{"formula": "amorphous Al2O3 with 7.2 OH per nm²", "case": "W atom (in F5W; bonded to 5 F, and to O of the surface) of the adsorbed product of the step O-H* + WF6 → O-WF5* + HF, coverage 0.90 per nm²", "xc": "r2SCAN ΔSCF on r2SCAN+rVV10 geometries", "remark": "not checked against measurements; one small patch, and a learned potential made the glass; the surface is metastable, as it has a lower form; the product may have lower forms; less sure, as electrons probably drifted into a level that the hole pulls down; less sure for a transition metal in a compound", "W 4f7/2 core-level shift with respect to W bound to 6 F atoms in gaseous WF6 [eV]": -3.14, "W 4f7/2 final-state shift (screening part only) vs. W bonded to 6 F in WF6(g) [eV]": -1.29}